Simulation summary

Ca2PdScO6 [P21/c] by r2SCAN meta-GGA => average QTAIM charge of Ca 1.60 e, average QTAIM charge of Pd 1.64 e, average QTAIM charge of Sc 2.07 e, average QTAIM charge of O -1.15 e
trigonal EuMgCdAs2 [P3m1] by r2SCAN meta-GGA => unsigned quadrupole coupling constant (QCC) of Mg 0.765 MHz, position of the highest-frequency peak in the magnesium NQR spectrum 0.229 MHz, principal component of the electric field gradient at the cadmium site 0.72 ×10²¹ V/m², (V_xx − V_yy)/V_zz at the Cd site 0.00
monoclinic potassium tetrachromate [Pc] by r2SCAN with spin–orbit coupling => valence-band spin splitting 2 meV, spin splitting Δ_CB 0.00 meV
orthorhombic LaAuZn2Ga [Imm2] by r2SCAN meta-GGA => nearest-neighbour Zn–Ga distance 2.45 Å, nearest-neighbour Zn–Zn distance 2.58 Å, nearest-neighbour Au–Ga distance 2.59 Å, nearest-neighbour La–Ga distance 3.35 Å
UPd2Sn [Pnma] by r2SCAN meta-GGA => D(E_F) with spin-orbit interaction 0.88 per eV per atom
tetragonal Cs2CuAuBr2Cl4 [I4/mmm] by r2SCAN with spin–orbit coupling => valence-band spin splitting 0.00 meV, k-linear spin-splitting coefficient of the valence band 0.00 eV Å, spin splitting Δ_CB 0.00 meV, spin-splitting strength α in the conduction band 0.00 eV Å
monoclinic NpSbTe4 [C2/m] by r2SCAN+rVV10 => plasma energy ħω_p 2.38 eV, root-mean-square Fermi velocity 4.42 ×10⁵ m/s, product of electrical resistivity ρ and carrier mean free path λ 40.6 ×10⁻¹⁶ Ω m², ω_p,min 1.54 eV, max. plasma freq. 2.80 eV, product of bulk resistivity and mean free path (ρ_0λ) along the optimal axis 30.7 ×10⁻¹⁶ Ω m²
hexagonal LaHfSn3 [P6_3/mmc] by r2SCAN meta-GGA => orbital-resolved DOS at E_F for La 5d (eV⁻¹ per La atom) 0.21, orbital-resolved DOS at E_F for La 4f (eV⁻¹ per La atom) 0.095, orbital-resolved DOS at E_F for Hf 5d (eV⁻¹ per Hf atom) 0.41, orbital-resolved DOS at E_F for Sn 5s (eV⁻¹ per Sn atom) 0.023, orbital-resolved DOS at E_F for Sn 5p (eV⁻¹ per Sn atom) 0.13
tetragonal YHf4Rh5 [P4/mmm] by r2SCAN meta-GGA => lightness (L*) 71, CIE 1976 a* coordinate 2, CIE 1976 b* coordinate 11, CIELAB chroma C* 11
rhombohedral Cu3NiTi8S16 [R3m] by HSE06 hybrid DFT => computed band gap E_g 0.00 eV
Hf2TiAl3 [P63/mmc] by r2SCAN meta-GGA => interband contribution to ε_2 at 0.5 eV 61, interband contribution to ε_2 at 0.75 eV 40, interband contribution to ε_2 at 1 eV 44, interband contribution to ε_2 at 1.25 eV 34, interband contribution to ε_2 at 1.5 eV 28, interband contribution to ε_2 at 2 eV 20
orthorhombic Ca2SnGeN4 [Pmn2_1] by r2SCAN meta-GGA => slope of E_g versus pressure 32.3 meV/GPa, computed dE_g/d ln V -3.61 eV, computed direct band gap deformation potential ∂E_g,dir/∂ln V -3.54 eV, K 112 GPa